Computed values

Within hybrid DFT (HSE06), triclinic Fe3Pt2Ni2 (space group P-1) (remark: doubtful: the cells may be in different spin or electronic states, so their differences needn't come from the stated change) is found to have a net magnetization of 1.70 Bohr magnetons per atom. Within SevenNet-l3i5 (machine-learned potential), rhombohedral Au2AgZn (space group R-3m) is found to have a lowest ω_opt(Γ) (< 0 if imaginary) of 44.54 1/cm. A Li_Au center in tetragonal ZrAu (space group P4/mmm) (site fraction 1/16) was studied in DFT (r2SCAN), where its substitution energy equals 1.15 eV. Within PET-OMat-S (machine-learned potential), a Si_W^× center in rhombohedral WTi2Si2C5 (space group R3m) (40-atom supercell, referenced to the pure elements) is found to have a ΔEf of -0.54 eV. orthorhombic Cs2PdAuO4 (space group Amm2) was studied in rev-vdW-DF2, where its average DOS within approximately ±0.4 eV of the Fermi level equals 0.548 states/eV per atom. A neutral Rh vacancy in BaRh2F12 (space group P-1) (30-atom cell) was studied in HSE06+D3(BJ), where its calculated energy of the lowest unoccupied state relative to the highest occupied state equals 0.319 eV, its net spin magnetic moment per cell equals 9 μB and its largest atomic spin magnetic moment equals 1.277 μB. Within DFT (PBEsol), the (100) surface of tetragonal CaRuCoAs2 (space group I-4m2) (7.9 Å slab) is found to have an electron work function of 4.26 eV. Within DFT (PBEsol), Bi substituting for Ni in H2NiC2N4 (space group Pnnm) (1 in 4) is found to have a net spin magnetic moment per cell of 5 μB and a largest atomic spin magnetic moment of 1.368 μB. Within DFT (PBEsol), a Cd_Pd center (site 2 of 2) in orthorhombic NaPd3Ge2 (space group Imma) (site fraction 1/18) is found to have an average DOS within approximately ±0.4 eV of the Fermi level of 0.265 states/eV per atom. An In_Hg center (site 1 of 3) in orthorhombic Hg5O4Br2 (space group Ibam) (site fraction 1/20) was studied in SevenNet-l3i5 (machine-learned potential), where its substitution energy equals -2.54 eV. Within DFT (r2SCAN), the (110) surface of Pt2Ni3 (space group I4/mmm) (3.8 Å film) is found to have an E_surf of 2.23 J/m2. Within SevenNet-0 (machine-learned potential), orthorhombic K2Ni4TeSe3 (space group Amm2) (remark: doubtful: it relaxed to a cell whose proportions differ from the given one's by over 8%) is found to have a Debye temperature from elastic constants of 160.2 K. Within DFT (r2SCAN), Ca substituting for Zn in ZnAl2O4 spinel (space group Fd-3m) (1 in 8) is found to have a substitution energy of -1.95 eV. Bi substituting for P in Cs2Ca2PAs (space group P4mm) (25% Bi) was studied in hybrid DFT (HSE06), where its calculated largest Eg near the Fermi energy equals 2.065 eV and its calculated energy of the lowest unoccupied state relative to the highest occupied state equals 2.065 eV. The (11-20) surface of rhombohedral Ru2Co2NiAl5 (space group R-3m) (6.1 Å slab) was studied in SevenNet-l3i5 (machine-learned potential), where its E_surf equals 1.87 J/m2. orthorhombic Zn2SnO4 (space group Cmmm) was studied in DFT (r2SCAN), where its calculated VBM–CBM gap equals 1.28 eV.